DFT results

Task: estimate the MVS result for MgGa3 intermetallic (Pm-3m, cubic).
Answer: calculated band gap 0.00 eV